First-principles data

* rhombohedral Mo₂WB₆ in R3̄m: PET-MAD-S 1.6 (machine-learned potential) bulk modulus 182 GPa
* tetragonal WMo₈ in I4/mmm, (100) biaxial strain, ε_∥ = +3.6%, ε_⊥ = 0: PET-MAD-S 1.6 (machine-learned potential) (remark: without LO-TO splitting) highest zone-center phonon frequency 238 cm⁻¹
* monoclinic Mg₂TeS in Cm: r²SCAN highest zone-centre vibration of the computed cell 335.4 cm⁻¹, energy of mixing from MgTe and MgS in the F-43m structure 35.76 meV/atom
* tetragonal CdAs₂ in P4₃2₁2: LDA formation energy 0.0 eV per atom [measured: CdAs2 (tetragonal, I4122): formation enthalpy -17.5 kJ/mol (298 K)]